Task: estimate the rev-vdW-DF2 result for the band of the C-C stretch of CH3 bonded to C (the 3rd highest in wavenumber of 3 such; 2 modes per cell) at the reacting site after the step O-H* + Mo(NtBu)2(NMe2)2 → O-Mo(NtBu)2(NMe2)* + HNMe2 on hydroxylated α-cristobalite SiO2(101) (single silanols, 4.9 OH/nm²) (cell area 1.6 nm²) (remark: such values missed their lab check in r2SCAN+rVV10; the product may have lower forms).
Answer: intensity-weighted average harmonic wavenumber 791 cm-1